With DFT (r2SCAN), we obtain for La3CuNi [Cmcm] (remark: doubtful: the cell and its end members may not have kept one structure) a mixing enthalpy with respect to I4/mmm La₃Cu₂ and I4/mmm La₃Ni₂ of 3.791 meV per atom.